DFT results

[HSE06+SOC] La2TeS2 (P-3m1, No. 164), electrons: highest power factor over relaxation time (with a coefficient of at least 100 microvolt per K, 600 K) = 17 ×10¹⁰ W/(m K² s)